## SnZnCu₂SeTe₃ [Cm], +1% equibiaxial strain in (001)
PET-OMat-S (machine-learned potential) results
volume: 28.2 Å^3/atom

## Ti₂SnSe₆ [C2/m]
r2SCAN+rVV10 results
remark: doubtful: the gap is so narrow that the bands may be crossed or inverted
computed lowest direct bandgap: 0.349 eV

## cesium hexafluoroosmate(V) (CsOsF₆) [R3̄m], in the unit cell of FrOsF₆
GGA-PBEsol results
max. atomic spin moment ms: 1.589 Bohr magnetons

## GaAlB3N5 [R3m]
r²SCAN results
volume: 7.9 Å^3/atom

## Zn₃Cd₂Se₃Te₂ [R3m]
Stillinger-Weber (force field) results
lowest zone-center optical phonon frequency (negative if imaginary): 34.36 cm⁻¹

## Zr₃N [P6₃22]
GGA-PBEsol results
remark: doubtful: the average over energy may be far from the value at the Fermi level itself, and can even change the other way
N(E) within ~0.2 eV of EF: 0.695 states/eV per atom

## tetragonal SrZrO3 [I4/mcm]
mBEEF results
E_form: -3.61 eV/atom
experimental value: SrZrO3 (Pnma): formation enthalpy -1767.3 kJ/mol (298 K)

## Pd3Zn [Pm-3m], +0.75% biaxial strain in the (001) plane
HSE12 results
N(E) within ~0.2 eV of EF: 0.641 states/eV per atom
mean magnitude of the group velocity on the Fermi surface: 5.025 10⁵ m/s
strain energy: -1.895 meV/atom
avg. in-plane stress (+ = tension): -1.073 GPa

## Pb₃Ge₃Si₂ [Pmm2]
HSE06 results
N(E) within ~0.2 eV of EF: 0.110 states/eV per atom

## Ge₂BiInTe₅ [Cm]
LDA results
E_form: -0.11 eV/atom

## PdAgSrSi₂ [I4̄m2]
r2SCAN+SOC results
E_form: -0.51 eV/atom

## ZnK₄Sb₂ [R3̄m], +2% equibiaxial strain in (101̄0)
PET-OMAD-S+D3(BJ) (machine-learned potential) results
strain energy: 2.733 meV/atom
avg. in-plane stress (+ = tension): 0.579 GPa